DFT results

We ran r2SCAN meta-GGA on fluorine segregated at the Ru(0001)∥O-terminated α-quartz SiO₂(0001) coincidence interface (interfacial solute density of one atom per 0.82 nm², 13:4 surface cells in coincidence at 13.9°, SiO₂ side strained by -0.9% and -0.9%) (remark: not checked against measurements; an idealized interface, with no sites tried inside the SiO2; a lower, rearranged form isn't counted; may depend strongly on the coverage) and found that its segregation energy from a substitutional site in bulk Ru (negative if bound) (most stable site) is -4.03 eV.